Calculations on the reaction TiCl4 → TiCl3* + Cl* (dissociative adsorption) on clean amorphous InGaZnO₄ surface (1.16 nm² cell) with rev-vdW-DF2//r2SCAN+rVV10 (remark: not checked against measurements; one patch of a glass that a learned potential made) yield a binding energy of the reactant to the surface (negative if bound) of -2.65 eV, a reaction energy ΔE_r with respect to the isolated reactants of -2.64 eV and a ΔE from isolated reactants to the product in its lowest-energy configuration found of -2.76 eV. With rev-vdW-DF2//r2SCAN+rVV10, we obtain for the reaction Cu(acac)2 → Cu(acac)* + acac* (dissociative adsorption) on bare Pt(111) (1.07 nm² cell) (remark: not checked against measurements; its electronic state is in doubt) an E_ads of the unreacted molecule (negative = bound) of -2.25 eV. Calculations on the reaction O-H* + GeMe4 → O-GeMe3* + CH4 (first ligand exchange) on hydroxylated α-Al2O3(0001), with 15.3 bridging OH per nm² (1.37 nm² cell) with RPBE//r2SCAN+rVV10 (remark: not checked against measurements) yield a binding energy of the reactant to the surface (negative if bound) of 0.27 eV, an overall reaction energy ΔE (isolated reactants → isolated products) of 1.53 eV, a ΔE_rxn (separated reactants → separated products, best site found) of 0.33 eV, a reaction energy ΔE from non-interacting reactants to adsorbed products, desorption not included of 1.66 eV and a desorption energy E_des of the gaseous product of -0.14 eV. With ωB97M-V//r2SCAN+rVV10 with a CCSD(T) cluster correction, we obtain for the reaction PH3(g) + Cl* → PH2* + HCl(g) (exchange with a surface group; the two bonds swap partners) at a surface Ge atom on Cl-passivated Ge(110) (1.36 nm² cell) (remark: not checked against measurements; includes the strain of a crowded layer) an E_ads of the unreacted molecule (negative = bound) of -0.20 eV, a reaction energy ΔE, separated reactants → separated products of -0.04 eV, a product-complex energy relative to the separated reactants (products adsorbed, not yet desorbed) of -0.24 eV and an E_des of the gaseous product of 0.20 eV. Calculations on the reaction C2H2(g) → C2H2* (addition to dangling bonds; one C atom bonds to the bare site) at a bare C atom on diamond(110) that is otherwise H-covered (a neighbouring C bears H, 1.07 nm² cell) with RPBE//r2SCAN+rVV10 (remark: not checked against measurements) yield a binding energy of the reactant to the surface (negative if bound) of 0.03 eV and a reaction energy ΔE_r with respect to the isolated reactants of 0.34 eV. With RPBE//r2SCAN+rVV10, we obtain for the reaction Al(CH3)3(g) → Al(CH3)2* + CH3* (dissociative adsorption) at two atoms of one trimer (bare As and bare As) on clean InAs(111)B-2×2 (1.92 nm² cell) (remark: not checked against measurements) an E_ads of the unreacted molecule (negative = bound) of 0.17 eV and a product energy referenced to the separated reactants, at the energetically preferred site found of 0.04 eV. With HSE06-D3(BJ)//r2SCAN+rVV10, we obtain for the etch step (*Si)(*SiF)2SiF + H2O(g) → (*Si)(*SiF)2Si(OH) + HF(g) (H2O replacing F) on Si(110) surface with each topmost Si atom bonded to one F atom (1.25 nm² cell) (remark: not checked against measurements) an adsorption energy ΔE_ads of the unreacted species (more negative = more strongly bound) of -0.31 eV, an overall reaction energy (isolated reactants to isolated products) of 0.16 eV and an adsorbed product complex energy with respect to the isolated reactants of 0.44 eV. Calculations on the reaction GeH4(g) + NH2* → NH(GeH3)* + H2(g) (exchange with a surface group; the two bonds swap partners) at a surface Al atom on H-terminated AlN(0001) apart from the reaction site (H on three top atoms in four, a neighbouring Al bears H, 1.00 nm² cell) with RPBE//r2SCAN+rVV10 (remark: not checked against measurements; the surface rearranged as it relaxed) yield an E_ads of the unreacted molecule (negative = bound) of -0.25 eV, a reaction energy ΔE, separated reactants → separated products of 0.61 eV, a product-complex energy relative to the separated reactants (products adsorbed, not yet desorbed) of 0.51 eV and an E_des of the gaseous product of 0.10 eV. With HSE06-D3(BJ)//r2SCAN+rVV10 with a ωB97M-V cluster correction, we obtain for the etch step (*N)2(*NH)SiF + COF2(g) → (*N)2SiF2 + *NH(COF) (COF2 breaking the Si-N back bond (to *NH)) on β-Si3N4(0001) with 6.0 F and 6.0 NH per nm² (1.50 nm² cell) (remark: not checked against measurements) an adsorption energy ΔE_ads of the unreacted species (more negative = more strongly bound) of -0.29 eV and a ΔE_rxn from isolated reactants to product of 1.68 eV. With HSE06-D3(BJ)//r2SCAN+rVV10, we obtain for the reaction N2H4 → NHNH2* + H* (dissociative adsorption) on bare monoclinic HfO2(-111) (1.31 nm² cell) (remark: not checked against measurements) a binding energy of the reactant to the surface (negative if bound) of -1.98 eV, a reaction energy ΔE_r with respect to the isolated reactants of -1.22 eV and a ΔE from isolated reactants to the product in its lowest-energy configuration found of -1.81 eV. Calculations on the etch step (*C)3SiH + H2O2(g) → (*C)2SiH(OH) + *C(OH) (H2O2 breaking the Si-C back bond) on 4H-SiC(0001) with a monolayer of H (one on each outermost Si atom) (0.98 nm² cell) with r2SCAN+rVV10 (remark: not checked against measurements; on the hexagonally stacked one of this polytype's two terraces) yield an adsorption energy ΔE_ads of the unreacted species (more negative = more strongly bound) of -0.17 eV. Calculations on the reaction O-SnCl3* + NH3 → O-SnCl2(NH2)* + HCl (co-reactant's ligand exchange; following O-H* + SnCl4 → O-SnCl3* + HCl; the grafted Sn is bonded to one O of the surface) on α-cristobalite SiO₂(101) slab with 4.9 single Si–OH groups per square nanometer of surface (1.63 nm² cell) with HSE06-D3(BJ)//r2SCAN+rVV10 with a ωB97M-V cluster correction (remark: not checked against measurements) yield a binding energy of the reactant to the surface (negative if bound) of -1.29 eV, an overall reaction energy ΔE (isolated reactants → isolated products) of 0.55 eV, a reaction energy ΔE from non-interacting reactants to adsorbed products, desorption not included of 0.12 eV and a desorption energy E_des of the gaseous product of 0.43 eV.